Compound & Symmetry & Case & Method & net magnetization [μ_B/atom] \\
\hline
CaCo2As2 & P4/nmm & (100) surface, 4.0 Å film & DFT (LDA) & 0.18 \\